Computed values

We ran r2SCAN with hybrid band edges on a-HfO1.71N0.19 deposited on 1L WS2 (remark: a learned potential made the glass; this method failed its lab check) and found that its electron barrier is 1.936 eV and its hole barrier is 1.269 eV.
We ran r2SCAN+rVV10 on a hexagonal YSi2(10-10)/cubic TiC(100) junction and found that its work of separation is 2.05 J/m², its shortest distance across is 1.83 Å and its contact potential is 0.08 eV.
We ran r2SCAN+rVV10 on the tetragonal CdSnP2(110)/tetragonal CdGeAs2(110) interface (remark: not checked against measurements) and found that its valence offset (film less substrate) is -0.32 eV and its conduction offset (film less substrate) is 0.40 eV.
We ran r2SCAN+rVV10 on a trigonal Ho2O2Se(01-11)/orthorhombic MgTe2O5(010) junction and found that its work of separation is 0.95 J/m², its shortest distance across is 1.94 Å and its interface dipole is 0.01 eV.